Relaxed structures from a DFT study of interstitial Na at the Cd core of the 30° Shockley partial in CdTe (F-43m)

They can include metastable forms and reference structures, such as a clean host or a free molecule. Learned potentials proposed many of the starting structures, and made any amorphous part.

The defect in the dipole's cell (Cd288NaTe288, charge +1), relaxed in r2SCAN:
577
Lattice="24.8616 -22.7179 1.0841 23.4425 22.7179 -1.3517 0 0 18.5481" pbc="T T T"
Cd 33.181 11.875 -0.665
Te 30.522 10.885 -0.55
Cd 17.078 11.746 -0.553
Te 17.111 14.622 -0.552
Te 19.811 7.057 -0.49
Te 27.888 7.086 -0.454
Cd 22.486 7.994 -0.451
Cd 30.541 8.062 -0.528
Te 22.478 10.843 -0.492
Cd 25.156 11.793 -0.488
Te 25.178 14.635 -0.463
Cd 19.822 15.467 -0.455
Cd 27.859 15.61 -0.506
Cd 27.953 4.256 -0.356
Te 27.899 18.443 -0.424
Cd 22.649 19.376 -0.356
Te 19.964 18.331 -0.254
Te 30.868 -0.512 -0.125
Cd 17.449 0.373 -0.054
Cd 25.515 0.467 -0.134
Cd 33.469 0.518 -0.119
Te 20.357 -4.25 0.128
Te 28.417 -4.268 0.071
Cd 31.088 -3.352 0.119
Cd 23.014 -3.311 0.062
Te 36.628 -4.218 0.208
Te 17.768 -8.035 0.343
Cd 36.591 -7.111 0.332
Cd 15.048 -3.246 0.343
Cd 12.421 -7.074 0.612
Cd 39.325 -3.377 0.612
Te 9.742 -8.032 0.731
Te 12.403 -4.28 0.687
Cd 7.142 -3.282 0.845
Te 47.584 -0.5 0.847
Te 39.572 -0.502 0.906
Cd 44.955 0.479 0.95
Te 7.232 -0.45 0.962
Cd 4.602 0.502 1.087
Te 4.871 3.333 1.324
Cd 7.597 4.252 1.336
Cd 39.947 4.386 1.324
Te 7.652 7.105 1.441
Te 39.93 7.182 1.402
Cd 37.209 0.771 1.568
Te 13.118 3.175 1.617
Te 37.249 3.521 1.639
Cd 10.371 7.971 1.555
Cd 34.533 8.141 1.633
Te 34.533 10.946 1.645
Cd 13.064 11.771 1.645
Te 15.76 7.031 1.736
Cd 15.777 4.161 1.785
Te 31.9 7.116 1.787
Cd 18.437 7.967 1.821
Te 18.44 10.831 1.772
Te 26.507 10.861 1.828
Cd 21.13 11.741 1.837
Cd 29.176 11.831 1.772
Te 29.186 14.66 1.805
Te 21.264 3.301 1.937
Cd 31.93 4.298 1.871
Te 23.859 7.075 1.874
Cd 26.526 8.025 1.862
Te 21.17 14.593 1.867
Cd 23.851 15.567 1.862
Cd 26.61 19.401 1.912
Cd 13.598 0.303 1.989
Te 29.309 3.293 1.969
Cd 23.928 4.235 1.969
Te 23.924 18.411 1.961
Te 26.872 -0.492 2.194
Te 34.862 -0.507 2.204
Cd 21.507 0.473 2.175
Cd 29.514 0.469 2.18
Te 18.872 -0.486 2.26
Cd 24.407 -18.439 2.441
Te 24.38 -4.256 2.385
Te 32.497 -4.27 2.444
Cd 27.045 -3.325 2.379
Te 21.712 -19.42 2.509
Te 24.471 -15.607 2.526
Cd 27.162 -14.656 2.5
Te 27.176 -11.815 2.523
Cd 29.863 -10.889 2.541
Te 21.783 -8.027 2.542
Te 29.849 -8.038 2.497
Cd 24.453 -7.089 2.486
Cd 35.182 -3.376 2.49
Cd 19.007 -3.309 2.453
Cd 19.176 -14.61 2.621
Te 35.242 -11.874 2.624
Cd 21.824 -10.851 2.567
Cd 32.534 -7.135 2.554
Te 16.371 -4.285 2.628
Te 19.147 -11.798 2.664
Te 37.941 -8.064 2.661
Cd 16.423 -7.093 2.67
Cd 13.774 -10.846 2.846
Te 13.756 -8.04 2.913
Cd 40.634 -7.172 2.857
Te 40.688 -4.296 2.925
Cd 11.13 -3.277 3.031
Cd 8.417 -7.075 3.058
Te 8.445 -4.258 3.143
Cd 43.386 -3.368 3.063
Te 43.573 -0.522 3.223
Cd 40.967 0.53 3.231
Te 11.189 -0.474 3.327
Cd 8.582 0.533 3.261
Te 3.263 -0.476 3.396
Cd 0.622 0.483 3.451
Te 41.182 3.323 3.623
Te 8.948 3.343 3.662
Cd 38.589 8.126 3.736
Cd 11.72 4.172 3.865
Te 11.699 7.041 3.897
Te 35.903 7.219 3.938
Cd 35.848 4.428 3.974
Te 14.405 10.823 3.977
Cd 33.18 11.879 3.973
Te 17.21 3.279 4.147
Cd 14.396 7.942 4.051
Cd 30.54 8.064 4.108
Te 30.522 10.887 4.086
Cd 17.088 11.749 4.089
Te 17.121 14.619 4.09
Cd 27.863 15.608 4.132
Te 33.285 3.32 4.196
Cd 19.877 4.219 4.245
Te 19.813 7.068 4.154
Te 27.887 7.087 4.182
Cd 22.494 7.986 4.194
Te 22.488 10.831 4.155
Cd 25.162 11.793 4.151
Te 25.184 14.633 4.176
Cd 19.815 15.538 4.169
Te 27.918 18.441 4.215
Te 25.303 3.298 4.3
Cd 27.952 4.257 4.279
Te 19.891 18.394 4.257
Cd 22.587 19.374 4.269
Te 14.905 -0.504 4.5
Te 22.871 -0.48 4.503
Te 30.873 -0.51 4.511
Cd 25.516 0.47 4.5
Cd 33.477 0.518 4.512
Cd 17.525 0.468 4.582
Cd 28.413 -18.441 4.732
Te 28.424 -4.264 4.705
Cd 23.021 -3.31 4.699
Cd 31.099 -3.349 4.748
Te 25.71 -19.405 4.752
Cd 20.428 -18.426 4.839
Te 28.489 -15.599 4.815
Cd 31.192 -14.676 4.848
Cd 23.156 -14.642 4.849
Cd 25.834 -10.87 4.841
Te 25.807 -8.033 4.807
Cd 28.484 -7.108 4.808
Te 20.368 -4.26 4.77
Te 36.617 -4.219 4.843
Te 20.473 -15.605 4.929
Te 23.154 -11.812 4.882
Te 31.211 -11.822 4.862
Cd 33.911 -10.928 4.943
Te 33.912 -8.054 4.879
Cd 20.433 -7.082 4.865
Cd 15.029 -3.282 4.946
Cd 17.804 -10.854 4.991
Te 17.772 -8.041 4.983
Cd 36.59 -7.108 4.962
Te 15.125 -11.786 5.151
Cd 12.423 -7.083 5.249
Cd 39.318 -3.387 5.25
Te 12.396 -4.28 5.347
Te 9.74 -8.027 5.37
Cd 7.159 -3.285 5.476
Te 39.579 -0.506 5.534
Te 47.577 -0.501 5.491
Cd 44.939 0.473 5.548
Te 7.248 -0.452 5.585
Cd 4.615 0.503 5.719
Cd 12.496 0.299 5.828
Te 4.882 3.334 5.96
Cd 7.614 4.247 5.994
Cd 39.946 4.39 5.957
Te 39.93 7.186 6.041
Te 7.659 7.101 6.086
Cd 37.222 0.767 6.199
Te 13.034 3.166 6.184
Cd 10.381 7.952 6.237
Te 37.251 3.518 6.276
Cd 34.534 8.139 6.265
Te 34.535 10.945 6.28
Cd 13.06 11.78 6.28
Cd 15.744 4.067 6.443
Te 15.738 6.968 6.377
Te 31.9 7.118 6.423
Te 18.431 10.813 6.415
Cd 29.177 11.829 6.412
Te 29.183 14.657 6.446
Cd 31.929 4.3 6.505
Te 23.864 7.075 6.519
Cd 18.405 7.944 6.463
Cd 26.53 8.025 6.501
Te 26.508 10.861 6.469
Cd 21.119 11.739 6.465
Te 21.164 14.595 6.475
Cd 23.848 15.565 6.497
Cd 26.61 19.399 6.538
Te 21.272 3.3 6.579
Te 29.308 3.293 6.604
Cd 23.935 4.236 6.612
Te 23.922 18.411 6.565
Te 26.87 -0.491 6.83
Te 34.869 -0.503 6.839
Cd 21.518 0.47 6.809
Cd 29.513 0.469 6.813
Te 18.883 -0.479 6.892
Te 24.381 -4.255 7.024
Cd 27.046 -3.324 7.011
Te 21.713 -19.422 7.145
Cd 24.402 -18.438 7.074
Cd 27.161 -14.654 7.134
Te 29.85 -8.036 7.132
Cd 24.453 -7.088 7.123
Te 32.497 -4.267 7.08
Cd 35.182 -3.372 7.123
Cd 18.993 -3.306 7.073
Te 24.472 -15.606 7.16
Te 27.176 -11.813 7.159
Cd 21.825 -10.85 7.205
Cd 29.863 -10.886 7.175
Te 21.783 -8.026 7.184
Cd 32.535 -7.131 7.183
Cd 19.177 -14.61 7.255
Te 35.244 -11.886 7.272
Te 19.149 -11.797 7.303
Te 37.94 -8.058 7.296
Cd 16.423 -7.078 7.299
Te 16.359 -4.274 7.259
Cd 13.774 -10.843 7.481
Cd 40.634 -7.168 7.484
Te 13.759 -8.037 7.551
Te 40.688 -4.293 7.572
Cd 43.393 -3.37 7.626
Cd 8.413 -7.076 7.7
Cd 11.091 -3.219 7.666
Te 8.43 -4.262 7.79
Cd 40.969 0.533 7.845
Te 43.573 -0.524 7.851
Cd 8.645 0.427 7.9
Te 3.272 -0.477 8.027
Cd 0.631 0.484 8.075
Te 11.233 -0.487 8.156
Te 8.93 3.281 8.311
Te 41.184 3.324 8.257
Cd 38.588 8.13 8.371
Cd 11.705 4.028 8.525
Te 11.709 6.947 8.55
Cd 35.848 4.43 8.604
Te 35.903 7.221 8.574
Te 14.399 10.814 8.606
Cd 33.182 11.875 8.609
Cd 14.378 7.932 8.673
Cd 30.542 8.061 8.746
Te 30.523 10.885 8.724
Cd 17.079 11.751 8.725
Te 17.112 14.627 8.73
Te 17.2 3.229 8.792
Te 33.284 3.324 8.831
Te 19.812 7.057 8.785
Te 27.889 7.086 8.821
Cd 22.487 7.995 8.829
Te 22.478 10.844 8.792
Cd 25.157 11.794 8.788
Te 25.178 14.636 8.814
Cd 19.819 15.489 8.792
Cd 27.859 15.61 8.77
Te 19.947 18.358 8.795
Te 25.306 3.295 8.941
Cd 19.851 4.203 8.874
Cd 27.954 4.256 8.917
Te 27.899 18.444 8.858
Cd 22.64 19.375 8.89
Te 14.865 -0.555 8.964
Te 22.867 -0.48 9.145
Te 30.87 -0.511 9.145
Cd 25.515 0.467 9.138
Cd 33.472 0.522 9.137
Cd 17.449 0.373 9.221
Te 28.417 -4.267 9.34
Cd 23.014 -3.31 9.335
Te 25.712 -19.404 9.384
Cd 28.416 -18.442 9.363
Te 25.807 -8.034 9.443
Cd 28.484 -7.11 9.444
Te 20.357 -4.25 9.402
Cd 31.089 -3.351 9.378
Cd 20.428 -18.422 9.466
Te 28.486 -15.599 9.45
Cd 31.185 -14.669 9.481
Cd 23.158 -14.643 9.484
Te 23.155 -11.813 9.519
Te 31.211 -11.815 9.498
Cd 25.835 -10.871 9.478
Te 33.912 -8.041 9.514
Cd 20.429 -7.072 9.502
Te 36.63 -4.211 9.48
Te 20.474 -15.602 9.565
Cd 33.908 -10.91 9.573
Cd 17.804 -10.847 9.627
Te 17.768 -8.034 9.617
Cd 36.592 -7.102 9.596
Cd 15.048 -3.245 9.618
Te 15.124 -11.782 9.788
Cd 12.422 -7.074 9.886
Cd 39.333 -3.377 9.895
Te 9.742 -8.032 10.006
Te 12.404 -4.28 9.963
Cd 7.142 -3.281 10.124
Te 47.595 -0.501 10.129
Cd 44.974 0.497 10.117
Te 39.567 -0.494 10.155
Te 7.233 -0.449 10.236
Cd 4.602 0.503 10.359
Te 4.872 3.334 10.598
Cd 7.599 4.254 10.61
Cd 39.944 4.393 10.585
Te 7.655 7.108 10.715
Te 39.929 7.187 10.677
Cd 37.207 0.773 10.832
Cd 10.374 7.976 10.828
Te 13.119 3.177 10.892
Te 37.249 3.522 10.912
Cd 34.535 8.139 10.902
Te 34.535 10.945 10.918
Cd 13.071 11.781 10.914
Te 15.761 7.035 11.01
Te 18.443 10.835 11.047
Cd 29.178 11.831 11.047
Cd 15.777 4.164 11.059
Cd 31.93 4.299 11.143
Te 31.902 7.117 11.062
Cd 18.44 7.969 11.095
Cd 26.527 8.026 11.137
Te 26.508 10.862 11.104
Cd 21.125 11.767 11.108
Te 21.157 14.627 11.13
Te 29.186 14.66 11.08
Cd 23.85 15.571 11.134
Te 21.265 3.301 11.211
Te 29.31 3.293 11.243
Cd 23.928 4.236 11.245
Te 23.86 7.077 11.152
Te 23.895 18.418 11.225
Cd 26.59 19.401 11.184
Cd 13.599 0.305 11.264
Cd 21.508 0.473 11.449
Cd 29.513 0.469 11.447
Te 18.873 -0.486 11.534
Te 26.872 -0.493 11.467
Te 34.856 -0.497 11.474
Cd 27.046 -3.326 11.649
Cd 24.411 -18.437 11.707
Te 24.38 -4.256 11.658
Te 32.478 -4.274 11.714
Cd 35.15 -3.362 11.722
Cd 19.009 -3.308 11.727
Te 21.714 -19.414 11.78
Te 24.472 -15.606 11.797
Cd 27.163 -14.656 11.772
Te 27.175 -11.815 11.797
Cd 21.824 -10.851 11.84
Cd 29.862 -10.89 11.814
Te 21.783 -8.026 11.816
Te 29.846 -8.04 11.77
Cd 24.453 -7.089 11.759
Cd 32.531 -7.139 11.822
Cd 19.177 -14.609 11.89
Te 35.248 -11.868 11.897
Te 19.148 -11.797 11.938
Te 37.953 -8.049 11.928
Cd 16.424 -7.092 11.944
Te 16.373 -4.285 11.902
Cd 13.774 -10.846 12.12
Cd 40.642 -7.146 12.132
Cd 43.515 -3.427 12.133
Te 13.757 -8.039 12.187
Te 40.722 -4.245 12.239
Cd 8.418 -7.075 12.332
Cd 11.129 -3.277 12.307
Te 8.444 -4.258 12.421
Cd 40.953 0.556 12.442
Te 43.587 -0.517 12.464
Cd 8.582 0.534 12.535
Te 11.19 -0.473 12.601
Te 3.265 -0.476 12.671
Cd 0.631 0.494 12.722
Te 8.949 3.344 12.936
Te 41.184 3.328 12.891
Cd 38.588 8.127 13.01
Cd 11.72 4.174 13.139
Cd 35.844 4.433 13.238
Te 11.7 7.044 13.171
Te 35.903 7.222 13.212
Te 14.404 10.828 13.249
Cd 33.182 11.878 13.245
Cd 14.397 7.945 13.324
Te 17.212 3.281 13.421
Te 19.815 7.07 13.428
Cd 30.541 8.063 13.381
Te 22.483 10.847 13.425
Te 30.523 10.887 13.36
Cd 17.088 11.746 13.362
Cd 25.162 11.796 13.424
Te 17.121 14.623 13.359
Te 25.179 14.638 13.449
Cd 19.806 15.549 13.44
Cd 27.861 15.61 13.406
Te 33.284 3.322 13.472
Cd 19.878 4.22 13.519
Te 27.889 7.087 13.456
Cd 22.492 7.999 13.466
Te 19.848 18.435 13.532
Te 27.903 18.443 13.487
Cd 22.581 19.378 13.543
Te 25.304 3.297 13.574
Cd 27.952 4.256 13.553
Te 14.905 -0.503 13.774
Te 22.872 -0.481 13.777
Te 30.865 -0.511 13.785
Cd 25.518 0.469 13.774
Cd 33.465 0.52 13.778
Cd 17.526 0.469 13.856
Te 25.71 -19.398 14.025
Cd 28.416 -18.441 14.006
Te 20.37 -4.26 14.045
Te 28.417 -4.266 13.979
Cd 23.022 -3.31 13.973
Cd 31.089 -3.349 14.02
Cd 20.432 -18.424 14.107
Te 28.488 -15.599 14.089
Cd 31.192 -14.679 14.122
Cd 23.157 -14.643 14.121
Te 31.207 -11.826 14.136
Cd 25.833 -10.872 14.115
Te 25.805 -8.034 14.08
Cd 20.434 -7.082 14.139
Cd 28.481 -7.11 14.082
Te 36.533 -4.253 14.111
Te 20.472 -15.605 14.201
Te 23.153 -11.813 14.155
Cd 33.908 -10.938 14.217
Te 33.898 -8.065 14.153
Cd 36.582 -7.154 14.235
Cd 15.03 -3.281 14.22
Cd 17.805 -10.854 14.265
Te 17.773 -8.041 14.258
Te 15.125 -11.785 14.427
Cd 12.424 -7.082 14.523
Cd 39.168 -3.425 14.524
Te 9.741 -8.028 14.644
Te 12.398 -4.279 14.621
Cd 7.148 -3.285 14.75
Na 42.169 -2.132 14.715
Te 39.522 -0.482 14.787
Te 47.586 -0.499 14.765
Cd 44.962 0.487 14.829
Te 7.248 -0.452 14.859
Cd 4.616 0.504 14.995
Cd 12.496 0.3 15.102
Te 4.882 3.334 15.235
Cd 39.959 4.39 15.233
Cd 7.615 4.247 15.269
Te 39.932 7.184 15.315
Te 7.66 7.102 15.361
Cd 37.162 0.812 15.522
Te 13.034 3.168 15.458
Cd 10.383 7.953 15.512
Cd 34.532 8.141 15.54
Te 37.252 3.546 15.554
Te 15.738 6.97 15.65
Te 34.535 10.946 15.554
Cd 13.064 11.78 15.558
Cd 15.744 4.068 15.716
Te 31.9 7.118 15.698
Cd 18.407 7.943 15.736
Te 18.433 10.815 15.686
Te 26.508 10.861 15.741
Cd 21.116 11.756 15.736
Cd 29.177 11.829 15.684
Te 21.154 14.618 15.749
Te 29.183 14.657 15.717
Cd 31.927 4.301 15.782
Te 23.864 7.077 15.787
Cd 26.53 8.026 15.774
Cd 23.848 15.567 15.772
Te 23.898 18.414 15.845
Cd 26.595 19.398 15.813
Te 21.273 3.3 15.853
Te 29.308 3.293 15.879
Cd 23.934 4.237 15.883
Te 26.869 -0.492 16.105
Te 34.846 -0.518 16.115
Cd 21.519 0.47 16.083
Cd 29.511 0.469 16.091
Te 18.884 -0.479 16.166
Cd 24.405 -18.438 16.35
Te 24.381 -4.256 16.299
Cd 18.994 -3.306 16.347
Cd 27.046 -3.326 16.289
Te 21.707 -19.419 16.421
Te 24.468 -15.607 16.435
Cd 27.159 -14.656 16.408
Te 27.173 -11.815 16.433
Cd 29.86 -10.89 16.45
Te 29.845 -8.04 16.406
Cd 24.453 -7.089 16.398
Te 32.477 -4.273 16.358
Cd 35.158 -3.386 16.43
Cd 19.179 -14.609 16.53
Te 35.247 -11.884 16.547
Cd 21.825 -10.851 16.479
Te 21.783 -8.027 16.458
Cd 32.529 -7.137 16.462
Te 16.36 -4.275 16.532
Te 19.149 -11.798 16.577
Te 37.946 -8.053 16.575
Cd 16.424 -7.078 16.573
Cd 13.774 -10.842 16.757
Te 13.76 -8.036 16.825
Cd 40.641 -7.166 16.753
Te 40.717 -4.263 16.82
Cd 11.089 -3.218 16.937
Cd 8.413 -7.077 16.972
Te 8.428 -4.263 17.059
Cd 43.533 -3.492 17.129
Te 43.573 -0.562 17.137
Cd 8.645 0.427 17.175
Cd 40.949 0.53 17.16
Te 3.27 -0.478 17.301
Te 11.233 -0.487 17.43
Cd 0.634 0.491 17.356
Te 41.186 3.317 17.533
Te 8.93 3.28 17.585
Cd 38.589 8.128 17.648
Cd 11.705 4.027 17.799
Te 11.708 6.946 17.824
Cd 35.84 4.44 17.894
Te 35.901 7.228 17.85
Cd 14.378 7.929 17.948
Te 14.398 10.811 17.884
Te 17.199 3.229 18.065
Te 33.283 3.32 18.106
Cd 19.85 4.203 18.147
Te 14.865 -0.556 18.237
Te 25.305 3.295 18.213
Te 22.867 -0.48 18.42
Cd 28.416 -18.441 18.638
Te 25.71 -19.4 18.661
Cd 20.431 -18.423 18.75
Te 28.485 -15.599 18.725
Te 25.806 -8.035 18.718
Cd 28.483 -7.111 18.721
Te 20.472 -15.605 18.841
Cd 31.184 -14.67 18.755
Cd 23.157 -14.644 18.761
Te 23.154 -11.815 18.794
Te 31.209 -11.816 18.772
Cd 25.835 -10.872 18.754
Cd 33.906 -10.912 18.848
Te 33.91 -8.042 18.789
Cd 20.429 -7.073 18.777
Cd 17.804 -10.848 18.902
Te 15.125 -11.784 19.062
